First-principles data

LiSrAs(013) slab (Pnma) | DFT (r2SCAN) | surface energy per unit area: 0.76 J m-2
Li2Sr2Nb3O10 (I4/mmm), (001) surface | DFT (r2SCAN) | surface energy per unit area: 0.83 J m-2
TiCoPt(111) slab (P4/nmm) | DFT (r2SCAN) | surface energy per unit area: 1.90 J m-2
Y3Ag(011) slab (Pnma) | DFT (r2SCAN) | surface energy per unit area: 1.14 J m-2
Zr2CuGe4 (Cmcm), (170) surface | DFT (r2SCAN) | surface energy per unit area: 1.44 J m-2
SiAs4Se8(102) slab (P-4) | r2SCAN+rVV10 | surface energy per unit area: 0.26 J m-2
0D Cs3Sb2I9(11-20) slab | DFT (r2SCAN) | surface energy per unit area: 0.08 J m-2
Cs2BeO2(001) slab (P21/c) | DFT (r2SCAN) | surface energy per unit area: 0.19 J m-2